Computed values

AgC<sub>4</sub>P<sub>3</sub> [Ima2] / r2SCAN+D3(BJ) / cell volume per atom 20.0 A^3/atom